r2SCAN+rVV10 run on borophosphosilicate glass (Si28B6P4O75, B:P:Si = 3:2:14), one H2 molecule, transition state at the bottleneck of one simulation cell, in a ring of 5 Si, 3 B, 2 P and 10 O atoms, centered 1.93 Å from the nearest atom of the unperturbed glass, shortest contact H–O 2.23 Å (remark: the glass is a bond-switching model) finished: highest harmonic normal-mode frequency of the gas species with the glass network fixed = 4370 cm⁻¹, harmonic vibrational frequency of the guest's 2nd highest mode with the glass atoms frozen = 770 cm⁻¹, harmonic vibrational frequency of the guest's 3rd highest mode with the glass atoms frozen = 750 cm⁻¹, 4th highest harmonic eigenfrequency of the guest with the glass immobilised = 460 cm⁻¹, 5th highest harmonic eigenfrequency of the guest with the glass immobilised = 430 cm⁻¹